First-principles data

Formula, Space group, Method, Calculated band gap [eV]
VHf3S8, P2/m, LDA (VWN), 0.00